Simulation summary

r2SCAN meta-GGA predicts that As1 Ba1 Fe2 N2 (P21/m) (remark: elastically unstable) has a C44 of 2.8 GPa, a C55 of 25.4 GPa, a C66 of 3.7 GPa, a C15 of 3.5 GPa, a C25 of -7.6 GPa and a C35 of 7.3 GPa.

r2SCAN+rVV10 predicts that C12H12AgK5N2O22S4 (P-1) has a C45 of -3.8 GPa, a C46 of 1.1 GPa and a C56 of -2.1 GPa.

r2SCAN meta-GGA predicts that La1 Mg4 Ni2 (P42/mnm) has a C11 of 91.9 GPa, a C12 of 33.2 GPa, a C13 of 50.4 GPa, a C33 of 59.0 GPa, a C44 of 35.8 GPa and a C66 of 25.0 GPa.

r2SCAN+rVV10 predicts that Pb2P2Se6 (P21/c) has a C11 of 50.7 GPa, a C12 of 26.0 GPa, a C13 of 27.1 GPa, a C22 of 48.4 GPa, a C23 of 32.4 GPa and a C33 of 54.5 GPa.

r2SCAN meta-GGA predicts that Ag1 F1 O2 (C2221) has a C44 of 4.6 GPa, a C55 of 15.0 GPa and a C66 of 1.6 GPa.

r2SCAN meta-GGA predicts that MnFeRu2 (P4/mmm) has a C11 of 387 GPa, a C12 of 81.3 GPa, a C13 of 184 GPa, a C33 of 281 GPa, a C44 of 159 GPa and a C66 of 58.5 GPa.

r2SCAN+rVV10 gives Ba8 Bi5 Pd1 (I-4) a C16 of 2.9 GPa.

r2SCAN meta-GGA gives As4 Hf2 Ni4 Ti1 (Pm) a C46 of 0.5 GPa.

r2SCAN meta-GGA gives ordered RhSb0.5As0.5 (Pmn21) a C11 of 220 GPa, a C12 of 147 GPa, a C13 of 116 GPa, a C22 of 222 GPa, a C23 of 130 GPa and a C33 of 209 GPa.

r2SCAN meta-GGA gives Ti3 Zn7 (C2/m) a C46 of 16.1 GPa.

r2SCAN meta-GGA predicts that In5 Y4 Zr1 (P4/mmm) has a C11 of 80.1 GPa, a C12 of 62.6 GPa, a C13 of 56.7 GPa, a C33 of 101 GPa, a C44 of 56.5 GPa and a C66 of 39.6 GPa.

r2SCAN meta-GGA gives N5 P1 Y3 (I4/mcm) a C11 of 237 GPa, a C12 of 125 GPa, a C13 of 117 GPa, a C33 of 323 GPa, a C44 of 99.0 GPa and a C66 of 72.7 GPa.

r2SCAN meta-GGA predicts that Ag9 Mg1 Zn2 (P4/mmm) has a C11 of 116 GPa, a C12 of 88.8 GPa, a C13 of 88.8 GPa, a C33 of 116 GPa, a C44 of 47.0 GPa and a C66 of 47.2 GPa.

r2SCAN+rVV10 gives Nb3 S2 Te4 (C2/m) a C44 of 34.1 GPa, a C55 of 21.8 GPa, a C66 of 28.8 GPa, a C15 of 5.5 GPa, a C25 of 3.9 GPa and a C35 of 27.7 GPa.

r2SCAN meta-GGA predicts that Ca2 In3 Pt2 Sn1 (Cm) has a C11 of 118 GPa, a C12 of 45.3 GPa, a C13 of 49.4 GPa, a C22 of 138 GPa, a C23 of 73.7 GPa and a C33 of 107 GPa.

r2SCAN meta-GGA gives Al3 Ca2 Pt4 (Cmce) a C11 of 201 GPa, a C12 of 71.8 GPa, a C13 of 105 GPa, a C22 of 178 GPa, a C23 of 104 GPa and a C33 of 189 GPa.